{"formula": "tetragonal In5N2P2Sb", "sg": "I-4m2, No. 119", "case": "(100) facet, 5.9 Å film", "xc": "HISS", "remark": "doubtful: it includes the strain energy of another functional's geometry", "surface energy [J/m²]": 0.7}
{"formula": "tetragonal AuGe2Zr2", "sg": "P4/mbm, No. 127", "case": "(100) facet, 3.4 Å film", "xc": "r²SCAN", "mean distance to the nearest neighbour [Å]": 2.690, "distance between the film's outermost nuclei [Å]": 2.590, "shortest distance between two atoms [Å]": 2.595}